VFeRhPt (Pmmm), +0.5% uniaxial strain along [001]
functional: r²SCAN
remark: doubtful
maximum distance from Rh to its first-shell neighbors: 2.725 angstrom
avg. transverse strain ε_T: -0.165 %

SrCaSb (I4/mmm), at 6 GPa
functional: vdW-DF-C09
remark: without LO-TO splitting
highest phonon wavenumber at q = 0 (without LO–TO splitting): 243 cm-1

SrCa2O3 (P-3m1), at 3 GPa
functional: r²SCAN
(V − V_0)/V_0: -2.599 %

ZnIn2GeO6 (R-3)
functional: r²SCAN
formation energy per atom: -1.71 eV atom⁻¹

NbMo2 (Cmme)
functional: r²SCAN
λ: 0.341
electron mean free path λ (300 K): 12.13 nm

GeSi2 (Imm2)
functional: r²SCAN
unit cell dimension a: 3.897 angstrom
lattice parameter b: 11.69 angstrom
c: 5.510 angstrom
volumetric mass density: 3.408 g/cc
mean nearest-neighbour (NN) spacing: 2.371 angstrom

SrCeHg2 (P4/mmm)
functional: GGA-PBEsol
density of electronic states g(E) within roughly 0.4 eV on either side of the Fermi level: 2.699 states/eV per atom
spin polarisation near the Fermi level: 58.18 %
maximum local spin moment: 0.848 μB

CsMg2Cd2Bi3 (P4mm)
functional: PET-OMat-S (machine-learned potential)
compression modulus: 17 GPa

YCoIrGe2 (I-4m2)
functional: r²SCAN
formation energy per atom: -0.69 eV atom⁻¹

InGaTe2 (P4/mmm), at 1.5 GPa
functional: AM05
volume: 26.4 Å3/atom

LaIrGe2Si (I4mm)
functional: optB88-vdW
formation energy per atom: -0.74 eV atom⁻¹

Fe3GaAl2 (P4/mmm), -1.2% biaxial strain in the (001) plane
functional: r²SCAN
remark: doubtful: it relaxed to a cell whose proportions differ from the given one's by over 8%
volume: 12.1 Å3/atom